HfZrCB [P4/mmm, tetragonal] by OFR2 -> volume 13.4 Å³ per atom
Rh6Cu3SnSi2 [Immm, orthorhombic] by DFT-PBEsol -> volume 13.0 Å³ per atom
SnGeSi [P3m1], -1% biaxial strain in the (0001) plane by SevenNet-l3i5 (machine-learned potential) -> volume 25.7 Å³ per atom
NaLiH4O2BrI [Pm], at 4 GPa by DFT (LDA) -> volume 12.7 Å³ per atom
GeSi7 [Cm, monoclinic] by DFT-PBEsol -> volume 20.4 Å³ per atom
Mg2La2Pd [I4/mmm, tetragonal] by DFT (LDA) -> volume 25.4 Å³ per atom
Mo2RuNi [P4/mmm] by DFT-PBEsol -> volume 13.5 Å³ per atom
VHfS3Se [P3m1, trigonal] by DFT (LDA) -> volume 18.8 Å³ per atom